Computed values

MnNi₂, (110)-cut slab, about 8 Å thick, with Li for the outermost Ni / PBEsol / net magnetic moment 1.40 μB per atom